First-principles data

Formula  Case  Theory  Remark  Quadrupole coupling C_Q of ¹⁷O [MHz]  Field-gradient asymmetry η
InGaZnO4 (amorphous, low density, 4.75 g/cm³)  O atom (bonded to 1 In, 1 Ga and 1 Zn; 3.86 Å from the defect) at interstitial H (charge -1; as a hydroxyl; nearest metals Ga at 2.3 Å, Zn at 2.4 Å, In at 2.6 Å, Zn at 2.9 Å and In at 3.0 Å)  r2SCAN  such values missed their lab check; a learned potential made the glass; metals trap two of the electrons, and in HSE06 such forms are almost never as stable as charge +1  4.70  0.33